First-principles data

Formula  Symmetry  Theory  Formation enthalpy [eV atom⁻¹]
Rh$_2$PtIn  I4/mmm, #139  PET-MAD-S 1.6 (machine-learned potential)  -0.25